Calculated properties

crystal  symmetry  functional  energy of mixing from TaAs2 and TaSb2 in the C2/m structure [meV/atom]
ordered TaSb1.5As0.5  No. 1  PET-MAD-S 1.6 (machine-learned potential)  3.459